Simulation summary

Task: estimate the r2SCAN+D3(BJ) result for a neutral O interstitial in RbO8 [P4/mmm] (36-atom cell, O-rich) (remark: doubtful: a missing or small moment may come from starting with too little spin, or none).
Answer: E_f 2.5 eV

Q: What does PET-OMat-S (machine-learned potential) give for the neutral Pd vacancy in AgAuPdSc [#119] (32-atom cell, chemical potentials of the pure elements)?
A: The E_f is 1.7 eV.